Simulation summary

Calculations on Sc4InN2S [P-6m2] with DFT (PBEsol) yield a volume of 15 Å³ per atom.